Task: estimate the r²SCAN result for N_O in amorphous In-Zn oxide (In:Zn = 1:5) (charge +1, as N bonded to an O, with O bonded to Zn at 1.92 Å, Zn at 2.11 Å, and N bonded to Zn at 1.94 Å, In at 2.20 Å, In at 2.20 Å) (remark: a learned potential made the glass).
Answer: O–N bond length 1.533 Å, highest harmonic frequency from a partial Hessian of the defect atoms only 762 cm-1, q_Bader of that O -0.88 e and q_Bader of that N -0.89 e